First-principles data

V in Im-3m, under uniaxial strain of +1.5% in the [001] direction by GGA-PBEsol → basal-plane ρλ 3.376 10⁻¹⁶ Ω m², ρ_0 × λ (∥ c) 3.437 10⁻¹⁶ Ω m², strain-induced change in total energy 1.249 meV/atom, tension-positive uniaxial stress 2.391 GPa
δ-HfN, uniaxially strained by +3% along [001], zero transverse strain by GGA-PBEsol → basal-plane ρλ 6.503 10⁻¹⁶ Ω m², ρ_0 × λ (∥ c) 6.985 10⁻¹⁶ Ω m², strain-induced change in total energy 17.78 meV/atom, tension-positive uniaxial stress 15.87 GPa